Calculated properties

1. adsorbed layer of Cl atoms on Mo(110), 1.12 nm² cell: r2SCAN+rVV10//rev-vdW-DF2 (remark: at best metastable in rev-vdW-DF2; a forced packing, past saturation) adsorbate formation energy averaged over the layer, 14.3 nm⁻², with the chemical potential set by Cl2(g) -1.89 eV
2. bare RuAl(110), surface Al atom (bonded to 6 Ru and 3 Al, and to Mo of the adsorbate; 0.2 Å below the adsorbate-free surface's top heavy atom) beside intact adsorbed MoOCl4, coverage 1.00 per nm²: r2SCAN on r2SCAN+rVV10 geometries (remark: at best metastable, as a reacted form is lower) Al Bader charge (ground state) 1.92 e, QTAIM charge of Al in the presence of the core hole, including the hole's charge 0.46 e
3. YAl3N4 [Cm], Cr on Al's site, an ordered alloy, on the 2a site with 4 N neighbours at a mean 1.95 Å: r2SCAN with HSE06 band edges (remark: less sure for a partly filled d or f shell; the host's gap may be too narrow; this method missed its lab check) (+1/+2) CTL above the VBM 0.73 eV, (+1/+2) CTL below the CBM 2.98 eV, (0/+1) CTL above the VBM 2.10 eV, donor ionization energy (0/+1) 1.61 eV, acceptor ionization energy (-1/0) 3.04 eV, (-1/0) CTL below the CBM 0.67 eV
4. 4H-SiC [P63mc, #186], pair made of titanium substituting for silicon and a vacancy on the carbon sublattice, 4H polytype, charge +1, spin 1/2, on the hexagonal site of C and the quasi-cubic site of Si, about Cs symmetry, nucleus: Ti with 3 C at 2.00 to 2.13 Å, part of the defect and with the most spin: DD-PBE0 on HSE06 geometries (remark: transition-metal guests' couplings missed their lab check; much of the isotropic part may be the PAW potential's error; the orbital term is left out, and may be large) isotropic HFCC of titanium-47 5.56 MHz
5. Pt(111) without adsorbates, one impact of a neutral 6.8 eV Xe atom, incident at 45° from the normal, on a line that passes 1.40 Å from Pt at the top and 1.12 Å from Pt at the top, slab at 0 K: r2SCAN molecular dynamics (remark: not checked against measurements; one trajectory, not a mean) outgoing kinetic energy of the scattered xenon projectile 3.80 eV, kinetic energy of reflected xenon normalised to its impact energy (E/E_0) 55.9 %, Xe reflection angle (from the surface normal) 55 °, Xe scattering angle on reflection (0 = undeflected) 80 °
6. hexagonal SiC (4H, P6₃mc) with 1.0×10²¹ Ge atoms/cm³ occupying 2.08% of the C positions, periodic array of neutral dopants, site beside 4 Si (quasi-cubic), at the undoped r2SCAN lattice, site symmetry 3m, no spin-orbit coupling: TASK on r2SCAN geometries (remark: not checked against measurements; another form is close in energy, and other methods may prefer it) number of free carriers each dopant contributes to the host bands 0.00
7. amorphous gallium-zinc oxide (5:1 Ga:Zn), Ga atom (neighbours O at 1.90, 1.91 and 1.94 Å; H at 1.88 Å; nearest metal Zn at 2.77 Å; 1.88 Å from the defect) with the most spin in its sphere at an O vacancy holding one H (charge 0; as H on metal; the missing O was bonded to 3 Ga; nearest metals Ga at 1.8 Å, Ga at 1.9 Å, Ga at 2.8 Å, Ga at 2.9 Å and Zn at 3.4 Å): HSE06 on r2SCAN geometries (remark: not checked against measurements; a learned potential made the glass; the structure isn't a minimum in HSE06; this method's Ga and In couplings were 30 to 70% too small in two measured radicals; the isotropic part lacks core polarization; this form is never the stable one in HSE06) Fermi contact term of the ⁶⁹Ga nucleus 1965 MHz, ⁶⁹Ga hyperfine tensor eigenvalue closest to zero 1906 MHz, ⁶⁹Ga hyperfine tensor eigenvalue of second-largest magnitude 1911 MHz, ⁶⁹Ga hyperfine tensor eigenvalue of greatest magnitude 2076 MHz
8. isolated system of one neutral chromium atom and one neutral bromine atom, lowest electronic state found, relative to the separate atoms: scalar-relativistic PBE0 (remark: not checked against measurements) interaction energy ΔE_int at 0.25 Å 8852.7 eV, interaction energy ΔE_int at 0.3 Å 5794.1 eV, interaction energy ΔE_int at 0.35 Å 4002.1 eV, interaction energy ΔE_int at 0.4 Å 2718.9 eV, interaction energy ΔE_int at 0.45 Å 1902.9 eV, interaction energy ΔE_int at 0.5 Å 1376.8 eV
9. an adatom of F on free-standing monolayer 2H-WSe2: r2SCAN+rVV10 + spin-orbit coupling (remark: such values missed their lab check) (0/+1) CTL above the VBM -0.30 eV, donor ionization energy (0/+1) 1.71 eV, (+1/0) transition level referenced to vacuum -5.38 eV, acceptor ionization energy (-1/0) 0.32 eV, (-1/0) CTL below the CBM 1.09 eV, (0/-1) transition level referenced to vacuum -4.77 eV
10. gas-phase oxidative addition Ru(PhEt) + SiH4 → RuH(PhEt)(SiH3), PhEt: ethylbenzene: ωB97X-D3(BJ) (ωB97X-V for some structures) reaction entropy ΔS_r (298 K, 1 bar) -152.6 J/(mol K), zero-point vibrational energy contribution to the heat of reaction 9.9 kJ/mol
11. the aqueous cleavage of the Si-N bond of SiCl(OH)2-NHSiH3 (a cluster model of nitride with leftover Cl) by F⁻, 3 further explicit waters, etchant at 1 mol/L, associative path: ωB97M-V/C-PCM//B3LYP-D4 (remark: this method missed its lab check; the change with temperature is unreliable; a lower path may exist; ωB97M-V's Si-N barriers are far below those from measured etch rates) log10 k (Eyring, per bond, k in s⁻¹, 80 °C, 1 M etchant) -1.0
12. non-crystalline In–Ga–Zn oxide with [In]:[Ga]:[Zn] = 1:3:2, Ga atom (bonded to 4 O; 2.90 Å from the defect) at interstitial H (charge -1; as H on metal; nearest metals In at 1.8 Å, Zn at 2.0 Å, In at 2.8 Å, Ga at 2.9 Å and Zn at 3.2 Å): r2SCAN (remark: not checked against measurements; a learned potential made the glass; usually not the lowest form at this charge; without the cell's charged background, about 0.2 eV higher per unit of positive charge; with the core hole its sign may differ) initial-state chemical shift of the Ga 1s binding energy from its mean in the defect-free film -0.10 eV, initial-state ΔBE(Ga 1s) vs. the same atom without the defect -0.01 eV
13. H2Se/Rh(111), clean surface, coverage 1.01 per nm², reacted: split into Se (on Rh) and 2 × H (on Rh), 2 Se-H bonds opened: vdW-DF2 (remark: the same calculation in r2SCAN+rVV10 missed its lab check; other products may be lower) reactive adsorption energy relative to the gas-phase molecule (negative = exothermic) -2.67 eV
14. low-density a-InGaZnO4 model with ρ = 5.24 g·cm⁻³, Ga atom (neighbours O at 1.81, 1.82 and 1.85 Å; nearest metal Ga at 3.12 Å; 1.74 Å from the defect) with the most spin in its sphere at an O vacancy (charge +1; the missing O was bonded to 2 Ga and 2 Zn; nearest metals Ga at 1.7 Å, Ga at 1.9 Å, Zn at 2.5 Å, Zn at 3.3 Å and Zn at 3.7 Å): LAK on r2SCAN geometries (remark: a learned potential made the glass; this form is never the stable one in HSE06) s-channel spin population in the atom's projector augmented-wave sphere 0.053 electrons, p component of the local spin magnetization in the PAW sphere 0.075 electrons, local d spin magnetization in the PAW sphere 0.012 electrons
15. substitutional Si on Mo sites at the MoSi2(110)/TiN(111) interface (tetragonal MoSi2, N-terminated TiN), one antisite atom per 0.71 nm², matched at 4:9 surface cells, rotated by 0.1°, TiN strained by 0.9% and 0.6%: r2SCAN (remark: this method missed its lab check; an idealized interface, with no sites tried inside the TiN; the fracture surfaces are metastable) Rice–Wang change in the work of separation per antisite atom on the TiN fracture surface (negative if embrittling) -1.96 eV, antisite-induced change in the work of separation per area, TiN fracture surface -0.44 J m-2
16. second transition state (TS2) on the pathway in which OH⁻ attacks Si(GeH3)(OH)2-GeH3 (a cluster representing SiGe) in water and breaks its Si–Ge bond, 3 further explicit waters, etchant at 1 mol/L, associative path; at this point: Si-Ge breaks: ωB97M-V/SMD//B3LYP-D4 Si-Ge Wiberg bond order (bond to the leaving group) 0.41, partial charge on the central Si from IAO population analysis 1.43 e, q_IAO(leaving Ge) -0.23 e
17. 6-cation-layer brookite TiO2(001) slab in vacuum, indexed on a 9.2 × 5.4 × 5.1 Å cell, with 1 H2O taken up on each face per 50 Å² cell: one-shot HSE06 on r2SCAN+rVV10 orbitals and geometries (remark: not checked against measurements; sensitive to the arrangement of H) ionization energy shift with respect to the bare film (referenced to the bulk band edge, average of both faces) 0.10 eV
18. gaseous MoF5(NCO), name: pentafluoro(isocyanato)molybdenum: ωB97X-D3(BJ) zero point energy (ZPE) 0.709 eV
19. heavily Sb-doped Si3Ge (P-4m2) with 2.08% substitution on the Ge sublattice (2.5×10²⁰ cm⁻³), ordered alloy, periodic array of neutral dopants, at the undoped r2SCAN lattice, no spin-orbit coupling: r2SCAN (remark: not checked against measurements) E_F − E_C (rigid-band approximation, undoped host at the same electron concentration) 0.253 eV, D(E_F) for rigid bands of the pure host at matched electron density 2.5e+21 per eV per cm³
20. model 4 of the polar SiO2/4H-SiC interfaces, O atom (bonded to 2 Si at 1.63 to 1.64 Å with an angle of 133°; 5.0 Å into the amorphous SiO2 from the interface at the Si face (0001) of 4H-SiC) in a stack: PBEsol ΔSCF on HSE06 geometries (remark: atoms' shifts narrowly missed their lab check; one small model of the interface) O 1s core-electron binding energy shift (ΔCEBE), with the a-SiO2 interior average set to zero -0.10 eV, O 1s XPS shift (initial-state part, referenced to the average peak position inside the amorphous SiO2 film) -0.05 eV, final-state part of the O 1s CLS (vs. a-SiO2 interior mean) -0.05 eV
21. α-cristobalite SiO2(101) with 4.9 single silanols per nm², reaction O-SiMe3* + Hf(NEtMe)4 → O-Hf(NEtMe)3* + SiMe3(NEtMe) (inhibitor's displacement; following O-H* + SiMe3(NMe2) → O-SiMe3* + HNMe2; the grafted Si is bonded to one O of the surface), 1.63 nm² cell: rev-vdW-DF2//r2SCAN+rVV10 (remark: not checked against measurements; other bonds change too) reaction energy ΔE, separated reactants → separated products -1.72 eV, E(adsorbed products) − E(separated reactants), before desorption -0.67 eV
22. HfN [Fm-3m, #225], vacancy-mediated silver diffusion, on Hf's site, paired with a vacancy of Hf: r2SCAN Bader charge on Ag at the saddle point 0.35 e, local magnetic moment on Ag in the transition state 0.0 μ_B, transition-state relaxation volume 6.8 Å3, nearest silver-nitrogen distance at the transition state 2.19 Å, nearest silver-hafnium distance at the transition state 2.66 Å
23. polar orthorhombic Hf0.75Zr0.25O2 (space group 29) with cation-site Ga at 6.25% and compensating O vacancies on 1.56% of the O sublattice, stress-free, one quasi-random Hf23Zr7Ga2O63 cell, single domain, axis 1 the long one and 3 along the polarization as counted from fluorite: r2SCAN+rVV10 clamped-ion piezoelectric coefficient e33 0.58 C/m², ionic contribution to the piezoelectric coefficient e33 -1.89 C/m², unrelaxed-ion elastic constant C33 449 GPa
24. [TaCl5(H2O)](aq), octahedral, singlet: ωB97M-V/SMD//B3LYP-D4 with no outer waters lowest Ta–Cl WBI 0.87, max Wiberg BO for Ta–Cl bonds 1.05, tantalum–water Wiberg bond order (WBO) 0.38
25. Si, pair made of the iron interstitial and the hydrogen interstitial, charge 0, spin 3/2, about Cs symmetry, nucleus: Fe with 9 Si at 2.39 to 2.88 Å, part of the defect and with the most spin: HSE06 (remark: transition-metal guests' couplings missed their lab check; the orbital term is left out, and may be large) principal component of the ⁵⁷Fe hyperfine tensor (smallest in absolute value) -9.47 MHz, ⁵⁷Fe hyperfine principal value of intermediate magnitude -13.2 MHz, ⁵⁷Fe HFC tensor eigenvalue of greatest magnitude -19.3 MHz, core-electron contribution to the iron-57 contact hyperfine constant -29.9 MHz
26. pristine α-Al2O3(0001), surface Al atom (bonded to 3 O, and to O of the adsorbate; 0.4 Å above the adsorbate-free surface's top heavy atom) beside reacted AlMe2(OiPr) (split into C4H10AlO (on Al and O) and CH3 (on Al)), coverage 0.73 per nm²: HSE06 ΔSCF on r2SCAN+rVV10 geometries (remark: its lab check passed, but had no case like this; other products may be lower) Al 2p3/2 core-level shift with respect to the substrate line 0.30 eV
27. gaseous TaF5(OMe2), name: (dimethyl ether)pentafluorotantalum: ωB97X-D3(BJ) Hirshfeld charge q(Ta) 0.88 e, least positive fluorine partial atomic charge (Hirshfeld) -0.24 e, maximum F partial atomic charge (Hirshfeld) -0.20 e, Hirshfeld charge on the dimethyl ether ligand 0.28 e
28. gaseous ZnMe(NSi2H6), name: (disilylamido)(methyl)zinc: binary-encounter-Bethe (BEB) theory on Hartree-Fock orbitals with an ωB97M-V threshold (remark: not checked against measurements) total ionisation cross section σ_ion for 10 eV electrons 0.110 Å², total ionisation cross section σ_ion for 12 eV electrons 0.515 Å², total ionisation cross section σ_ion for 15 eV electrons 2.13 Å², total ionisation cross section σ_ion for 20 eV electrons 5.79 Å², total ionisation cross section σ_ion for 30 eV electrons 10.9 Å², total ionisation cross section σ_ion for 50 eV electrons 14.7 Å²
29. aqueous speciation reaction [Ge(OH)4] + C3H4O4 = [Ge(C3H3O4)(OH)3] + H2O, ligand, in any protonation state: malonate: r2SCAN-D4/SMD//B3LYP-D4 with no outer waters (remark: not checked against measurements, and ωB97M-V/SMD's mean absolute error on binding constants is 8.1 log units) log K at 25 °C -2.5
30. the first transition state in the aqueous oxidation of the Si-Ge bond of SiF3-GeH3 (a cluster model of SiGe) by H2O2, 3 further explicit waters, etchant at 1 mol/L, multistep oxidation; at this point: Si-O forms and H transfer: B3LYP-D4/C-PCM d(Si–Ge) for the bond to the leaving group 2.385 Å, imaginary-mode frequency ν_i (magnitude) 376 cm-1, forming Si–O bond distance 1.956 Å, bond angle between the attacking and departing groups 90 °
31. α-In2Se3-type Ga2Se3 monolayer, at -4% biaxial strain, uniform polarization reversal at fixed lattice, starting with the fourfold metal below and sixfold above, s is the path length over all atoms: r2SCAN+rVV10 (remark: not checked against measurements) energy relative to the start at s = 0.27 Å 5.0 meV per 5-atom cell, energy relative to the start at s = 0.54 Å 14.7 meV per 5-atom cell, energy relative to the start at s = 0.82 Å 30.2 meV per 5-atom cell, energy relative to the start at s = 1.11 Å 47.7 meV per 5-atom cell, energy relative to the start at s = 1.4 Å 65.2 meV per 5-atom cell, energy relative to the start at s = 1.71 Å 82.9 meV per 5-atom cell
32. β-ZrF4 (-111) surface, reaction Zr* + 4 F* + HI(g) → Zr vacancy + ZrF3I(g) + HF(g) at a top Zr atom (originally bonded to 6 F), 1.80 nm² cell: HSE06-D3(BJ)//r2SCAN+rVV10 (remark: r2SCAN+rVV10 missed its lab check on which materials etch) overall reaction energy, normalised to the number of atoms removed 2.65 eV